Computed values

We ran ωB97M-V/SMD//B3LYP-D4 on Si–O bond cleavage in Si(OSiH3)(OH)2-OSiH3 (a cluster model of SiO2) by OH⁻ in aqueous solution (2 extra explicit H2O, [etchant] = 1 M, associative pathway) (remark: this method missed its lab check) and found that its gas-phase electronic part of the Gibbs energy barrier at 25 °C is 27.3 kJ/mol, its continuum solvation part of the Gibbs energy barrier at 25 °C is 21.1 kJ/mol, its zero-point part of the Gibbs energy barrier at 25 °C is -1.0 kJ/mol, its thermal enthalpy part of the Gibbs energy barrier at 25 °C is -3.5 kJ/mol and its entropic (-TΔS) part of the Gibbs energy barrier at 25 °C is 9.6 kJ/mol. When Hf at the Mo/α-Al2O3 coincidence phase boundary, (110) plane of Mo against the Al-terminated (0001) plane of α-Al2O3 (1 solute per 0.77 nm², 11:4 surface unit cell match, twist angle 7.1°, Al2O3 strain 2.4% and -3.9%) is calculated with r2SCAN meta-GGA (remark: not checked against measurements; an idealized interface, with no sites tried inside the Al2O3; the cell's two interfaces act on each other across the thin layer), the segregation energy from a substitutional site in bulk Mo (negative if bound) (most stable site) is -2.00 eV. When Pd incorporated on the Si sublattice in 4H-carborundum (4H polytype, charge -1, spin 3/2, on the hexagonal site of Si, about C3v symmetry, nucleus: C with 4 Si at 1.87 to 1.90 Å, 4.79 Å from the atom with the most spin, mean of 3 alike) is calculated with DD-PBE0 on HSE06 geometries, the isotropic ¹³C hyperfine coupling a is 3.92 MHz, the axial ¹³C hyperfine coupling b (A∥ = a + 2b) is 0.69 MHz and the net spin on the atom (in its Voronoi cell) is 0.018 electrons. We ran r2SCAN meta-GGA on a Si dangling bond back-bonded to three N atoms near the interface of Si3N4 on the polar faces of Al0.25Ga0.75N (1.0 Å into the amorphous Si3N4 from interface 2, the N face, (000-1), of Al0.25Ga0.75N against Si3N4, total charge 0, reaction: Si-H + H′2 → Si-H′ + HH′) (remark: one path at one site in one model; not checked against measurements) and found that its forward barrier is 1.74 eV, its reverse barrier is 2.44 eV and its reaction energy (final less initial state) is -0.70 eV.